Simulation summary

Within HSE06 on r2SCAN geometries, indium-doped silicon (Fd-3m) with a substitutional dopant concentration of 3.9×10²⁰ cm⁻³ (0.781 at.%) (periodic array of neutral dopants, at the undoped r2SCAN lattice, no spin-orbit coupling) (remark: this method missed its lab check; the mass is rough, as the band is strongly mixed) is found to have an optical effective mass of holes m*_opt of 0.394 m_e and an unscreened plasma energy ħω_p of 1.16 eV.
the aqueous cleavage of the Ge-O bond of Ge(OH)3-OSiH3 (a cluster model of SiGe's oxide) by HF (1 further explicit water, etchant at 1 mol/L, associative path) was studied in DLPNO-CCSD(T)/CBS//B3LYP-D4 plus ωB97M-V/SMD solvation (remark: this method missed its lab check; a structure keeps a stray imaginary mode), where its ΔG of the first intermediate (adduct) vs. separated reactants at 25 °C equals 18.9 kJ mol⁻¹.